bare InP(110), recoil ejection of P from the surface, kick 50° from the outward normal at a random open azimuth to the P atom, which has 3 P-In bonds to the surface and lies 0.01 Å below the highest atom, 1.47 nm² cell at 0 K, one trajectory after a recoil of 6.967 eV | r2SCAN molecular dynamics | rise of the P (at 12.78 fs): 0.53 Å | rise of the P (at 24.53 fs): 1.03 Å | rise of the P (at 37.75 fs): 1.58 Å | rise of the P (at 50.39 fs): 2.02 Å | rise of the P (at 67.21 fs): 2.50 Å | rise of the P (at 92.42 fs): 3.02 Å